First-principles data

According to HSE06 (partly with r²SCAN force constants) + T-matrix and Boltzmann transport, a substitutional zinc impurity at the silicon site (Zn_Si) in 4H-carborundum (P63mc, no. 186) (4H polytype, Si(h) site, q = -2, no phonon-carrier scattering, defect concentration 1×10²⁰ cm⁻³) (remark: the same calculation in r2SCAN missed its lab check on dopants that give free carriers; from a small supercell, whose images affect the defect strongly) has an average mass-only phonon-defect scattering rate at 2 THz of 0.14 ns⁻¹, an average mass-only phonon-defect scattering rate at 3 THz of 0.85 ns⁻¹, an average mass-only phonon-defect scattering rate at 4 THz of 3.6 ns⁻¹, an average mass-only phonon-defect scattering rate at 6 THz of 56 ns⁻¹, an average mass-only phonon-defect scattering rate at 8 THz of 120 ns⁻¹ and an average mass-only phonon-defect scattering rate at 12 THz of 53 ns⁻¹.